Computed values

InVO2 (space group R-3m), +4.5% shear strain between [0001] and [1-100] / DFT-PBEsol / net magnetic moment: 0.42 μB per atom
titania (space group Pca2<sub>1</sub>, orthorhombic), cell parameters taken from HfO<sub>2</sub> / DFT-HSE06 / calculated smallest direct gap: 3.613 eV [measured: unstrained TiO2 (anatase, I41/amd): smallest direct gap = 3.5 eV]
Li<sub>2</sub>LuBiTe<sub>4</sub> (space group P2/m, monoclinic) / rMS-RPBEl (remark: doubtful) / mean electron effective mass: 0.23 electron masses
HfTi<sub>2</sub>MoN<sub>4</sub> (space group P3m1, trigonal) / DFT-r2SCAN / density of states within about 0.2 eV of the Fermi level: 0.545 states/eV per atom
SrPdSi3 (space group I4mm) / DFT-r2SCAN (remark: without LO-TO splitting) / highest zone-center phonon frequency: 343 cm⁻¹
Ta2ZrMoP4 (space group P3m1) / PET-MAD-S 1.6 (machine-learned potential) / elastic constant C44: 154.8 GPa / Poisson's ratio (Hill average): 0.210 / longitudinal speed of sound in a polycrystal: 5.902 km/s / transverse speed of sound in a polycrystal: 3.576 km/s / elastic Debye temperature: 466.8 K
Zr<sub>2</sub>Co<sub>2</sub>FeNi (space group C2/m, monoclinic) / DFT-PBEsol / formation energy: -0.37 eV per atom
AuFeO2 (space group R-3m) / DFT-HSE06 (remark: doubtful) / calculated band gap: 0.88 eV